Fe4GaZn [P-1] was studied in r²SCAN+rVV10, where its density of states within about 0.4 eV of the Fermi energy equals 0.391 states/eV per atom, its spin polarization near the Fermi level equals -13.62 % and its maximum local spin moment equals 2.588 μB.
ZrTe3 [P21/m] was studied in DFT-LDA, where its density of states within about 0.4 eV of the Fermi energy equals 0.326 states/eV per atom.